First-principles data

We ran r2SCAN on Ag5BiO4 in P21/c and found that its me* is 2.60 m_0. When Pb2ScInBr8 in P2/m is calculated with r²SCAN+rVV10, the me* is 1.10 m_0. When C2H12FN6O3P in Cm is calculated with r²SCAN+rVV10, the me* is 1.00 m_0. We ran r²SCAN+rVV10 on C9H7NS in P212121 and found that its me* is 5.40 m_0. We ran r²SCAN+rVV10 on NH4SbF6 in C2/c and found that its me* is 0.82 m_0. We ran r²SCAN+rVV10 on HgAlSeBr in P3m1 and found that its me* is 0.34 m_0. We ran r²SCAN+rVV10 on Ba2Ca2Bi2S in I4/mmm and found that its me* is 0.25 m_0. We ran r²SCAN+rVV10 on C12H6O4S4 in P21/c and found that its me* is 2.00 m_0.